DFT results

Ga2SeS, sheet by PBE+D3(BJ) → formation energy -0.59 eV/atom
BrIIn2 [C2/m], 2 + 2 superlattice by r2SCAN → formation energy -0.75 eV/atom